DFT results

Task: estimate the DFT (PBEsol) result for MgTi3N4 (Cmmm).
Answer: electron-phonon-coupling-weighted log-average phonon energy 36.4 meV, London penetration depth λL in the clean limit 47 nm, ξ_clean 153 nm, superconducting gap anisotropy on the Fermi surface 72 % and electron–phonon coupling constant times mean square phonon energy 1071 meV²

Q: What does r2SCAN+U+rVV10 give for Cu3F6KO8P3 (C2/c, No. 15)?
A: The shear modulus of elasticity is 16 GPa and the Young's modulus E is 44 GPa.

Q: What does strained cells' stresses (r2SCAN) give for kesterite Cu2SiTe4Zn (temperature: 600, bands: hse06, carriers: electrons, doping: 19)?
A: The AMSET input longitudinal modulus is 94 GPa.

Task: estimate the r2SCAN+rVV10 result for Sc5BSe4 (I4/m).
Answer: E_form -1.65 eV/atom

Q: What does the Bethe-Salpeter equation (on r2SCAN's bands) give for CdI4Li2 (I-42m, No. 121)?
A: The BSE binding energy of the lowest singlet exciton is 0.600 eV, the singlet–triplet energy gap ΔEST is 321.8 meV, the first bright exciton's oscillator strength in its most strongly absorbed polarisation is 3.2 per nm³, the first bright exciton's total oscillator strength is 2.12 per nm³, the offset above S1 of the lowest singlet exciton that is not optically dark is 0.000 meV and the energy of the first bright exciton relative to the lowest singlet exciton is 0.000 meV.

Task: estimate the HSEsol, of the electrons alone, at long wavelengths result for Cd2GeP4Sn (I-4, No. 82).
Answer: birefringence 0.024 and refractive index 3.147

Q: What does Eliashberg theory (on r2SCAN's linear response, with PBEsol's spin-orbit correction) give for HfN4Y4 (I4/m, No. 87)?
A: The electron–phonon coupling constant times mean square phonon energy (r2SCAN, including any spin–orbit correction) is 626 meV² and the electron-phonon-coupling-weighted log-average phonon energy is 27.2 meV.

Q: What does r2SCAN+rVV10 give for PbS (Pnma, No. 62)?
A: The magnetic moment per atom is 0.00 μB/atom.